Calculated properties

Within PBEsol, the (10-11) facet of hexagonal V3GaC2 in P63/mmc, #194 is found to have a surface energy of 2.40 J/m2.
The (210) facet of cubic ZrCo7Pd24 in Pm-3m, #221 was studied in r2SCAN, where its surface energy equals 1.85 J/m2.
The (101) facet of tetragonal Zn5SeS4 in I-4m2, #119 was studied in r2SCAN, where its surface energy equals 0.61 J/m2.
The (210) facet of orthorhombic Ir2Si in Pnma, #62 was studied in r2SCAN, where its surface energy equals 2.15 J/m2.